First-principles data

Sr2BiTaO6 in P4/mmm by r2SCAN (remark: doubtful) → electronic DOS in a window of about ±0.2 eV centered on the Fermi energy 0.097 states/eV per atom
Pb2TiNbO6 in P4/mmm, at 5 GPa by r²SCAN+rVV10 → electronic DOS in a window of about ±0.2 eV centered on the Fermi energy 0.224 states/eV per atom